First-principles data

With Stillinger-Weber (force field), we obtain for Cd3S3TeZn (P3m1) a stiffness matrix element C44 of 28.70 GPa, a Voigt-Reuss-Hill Poisson ratio ν_VRH of 0.295, a v_L (polycrystal) of 4.714 km s⁻¹, a S-wave velocity of the polycrystalline material of 2.542 km s⁻¹ and an elastic Debye temperature θ_D of 287.6 K.
With PBEsol, we obtain for the AuCo2Zr2 (1 0 0) surface (P4/mbm) (d_slab = 6.9 Å) a γ_surf of 2.15 J/m².
Calculations on a neutral vacancy on the P sublattice (VP) in AsBeGeP (I2_12_12_1) (64-atom supercell, elemental reference states) with PBEsol yield a defect formation energy of 2.67 eV.
Calculations on P on the S site (PS) (site 3 of 7) in Cd4HgS7Zn2 (Cm) (on 1 of 21 sublattice sites) with PBEsol yield a calculated widest band gap in the vicinity of the Fermi level of 0.875 eV and a calculated energy separation between the highest filled and lowest empty states of 0.000 eV.
With BEEF-vdW, we obtain for Ca3V2O7 (I4/mmm) a calculated E_g of 0.00 eV.
With v2-sregTM, we obtain for the (001) surface of Ir2Rh (Immm) (4.0 Å film) a mean density of states in a window of roughly ±0.2 eV centred on E_F of 1.894 states/eV per atom.
Calculations on the Nb3Si2 (1 0 0) surface (P4/mbm) (d_slab = 16.8 Å) with optB88-vdW (remark: doubtful: it includes the strain energy of another functional's geometry) yield a γ_surf of 2.52 J/m².
With PBEsol, we obtain for HfTiB4 (I-4m2) a G_H of 257.2 GPa, a VRH-averaged elastic modulus E of 582.8 GPa, a stiffness matrix element C11 of 536.6 GPa, a stiffness matrix element C12 of 134.0 GPa, a stiffness matrix element C13 of 97.16 GPa and a stiffness matrix element C33 of 655.8 GPa.
With r2SCAN, we obtain for CaAuSb (P63mc) a formation energy from the elements of -0.93 eV per atom.
With r2SCAN+D3(BJ), we obtain for a neutral native Ga interstitial (Ga_{i}) in GaPd5Y (P4/mmm) (cell size N_atoms = 28) a mean density of states in a window of roughly ±0.4 eV centred on E_F of 0.207 states/eV per atom.
With LDA, we obtain for the ordered AlP0.4Sb0.6 (1 0 0) surface (Imm2) (d_slab = 8.3 Å) (remark: doubtful: it includes the strain energy of another functional's geometry) a γ_surf of 0.79 J/m².
Calculations on the ordered Si0.5Sn0.5 (11-20) surface (P6_3mc) (H-terminated 4.2 Å slab) with PBEsol yield a VBM depth below vacuum of 5.42 eV.
Calculations on the Be6NiZn (11-20) surface (R-3m) (d_slab = 9.2 Å) with SG4 (remark: doubtful: it includes the strain energy of another functional's geometry) yield a γ_surf of 1.96 J/m².
Calculations on the Pb3Se3SnTe (1 1 0) surface (P4mm) (d_slab = 9.4 Å) with PBEsol yield a VBM depth below vacuum of 4.09 eV.
With r2SCAN, we obtain for Ag on the Ni site (AgNi) (site 2 of 2) in Co3Ni4 (I4/mmm) (x_Ag = 5%) a lattice parameter along the a axis of 2.474 Å, a lattice constant c of 24.70 Å, an average of the 12 shortest interatomic distances from the doping site of 2.565 Å and a relative change in volume per atom of 1.853 %.
With PBEsol, we obtain for a neutral O interstitial in Rb2HgC4N4 (I41/amd) (44-atom cell) a total spin magnetic moment of the cell of 2 Bohr magnetons and a maximum local spin moment of 1.543 Bohr magnetons.
Calculations on Sr substituting for Y in YWN3 (P21/m) (1 in 8) with PBEsol yield a calculated energy separation between the highest filled and lowest empty states of 0.000 eV.
Calculations on BInNiRh2 (P4/mmm) with PBEsol (remark: doubtful: the average over energy may be far from the value at the Fermi level itself, and can even change the other way) yield a mean density of states in a window of roughly ±0.4 eV centred on E_F of 0.391 states/eV per atom.
With rev-vdW-DF2, we obtain for In substituting for Sn in La3Ag4Sn2Ge2 (C2/m) (1 in 6) (remark: doubtful: it includes the strain energy of another functional's geometry) a substitution energy of 0.29 eV.
Calculations on the FeIr2Rh (1 1 0) surface (Pmm2) (d_slab = 8.7 Å) with MACE-MPA-0 (machine-learned potential) (remark: not the ground state) yield a γ_surf of 2.18 J/m².
With HSE06, we obtain for AgCo3NbNi (R3m) a calculated E_g of 0.00 eV.
With HSE06, we obtain for Pt2Se8SnV (C2/m) a mean density of states in a window of roughly ±0.4 eV centred on E_F of 0.285 states/eV per atom and a maximum local spin moment of 1.919 Bohr magnetons.
With TASK, we obtain for the Ba2Se3 (0 1 0) surface (P-1) (d_slab = 19.6 Å) a conduction band minimum below the vacuum level of 1.04 eV.
With PET-MAD-S 1.6 (machine-learned potential), we obtain for TaTi2 (P6/mmm) a G_H of 33.97 GPa, a VRH-averaged elastic modulus E of 93.29 GPa, a stiffness matrix element C11 of 191.2 GPa, a stiffness matrix element C12 of 85.53 GPa, a stiffness matrix element C13 of 90.68 GPa and a stiffness matrix element C33 of 186.4 GPa.
Calculations on Pt on the Ni site (PtNi) in CaNi2O5 (Pmmn) (on 1 of 8 sublattice sites) with r2SCAN yield a lattice parameter along the a axis of 3.663 Å, a b-axis length of 10.58 Å, a lattice constant c of 5.419 Å, an average of the 5 shortest interatomic distances from the doping site of 2.023 Å and a relative change in volume per atom of 2.675 %.
Calculations on a neutral vacancy on the Nb sublattice (VNb) (site 1 of 5) in MoNb14Rh (P4/mmm) (cell size N_atoms = 32) with mBEEF yield a mean density of states in a window of roughly ±0.4 eV centred on E_F of 1.094 states/eV per atom.
Calculations on HfV2P (Cmcm) with r2SCAN yield a lattice parameter along the a axis of 3.352 Å, a b-axis length of 9.535 Å and a lattice constant c of 7.429 Å.
With r2SCAN, we obtain for the Al6Fe5Mn (0 1 0) surface (Cmmm) (d_slab = 6.1 Å) a mean density of states in a window of roughly ±0.2 eV centred on E_F of 0.435 states/eV per atom, a spin polarization ratio near the Fermi energy of -20.76 % and a maximum local spin moment of 3.327 Bohr magnetons.
With PBEsol, we obtain for CoPtNi2Si5 (P3m1) a mean density of states in a window of roughly ±0.4 eV centred on E_F of 0.384 states/eV per atom.
Calculations on La2Pd6Ga (C2/m) with MACE-MPA-0 (machine-learned potential) yield a G_H of 31.49 GPa, a VRH-averaged elastic modulus E of 85.43 GPa, a highest Γ-point phonon frequency of the simulation cell of 242.5 cm-1, a Voigt-Reuss-Hill Poisson ratio ν_VRH of 0.356, a v_L (polycrystal) of 3.892 km s⁻¹ and a S-wave velocity of the polycrystalline material of 1.839 km s⁻¹.
With r2SCAN+rVV10, we obtain for a 2D slab of Br2HLa (P6_3/mmc) (1-layer-thick film) a VBM depth below vacuum of 7.48 eV.
Calculations on the (010) surface of HgZnSe2 (Cm) (10.3 Å film) with HISS (remark: doubtful: it includes the strain energy of another functional's geometry) yield a γ_surf of 0.28 J/m².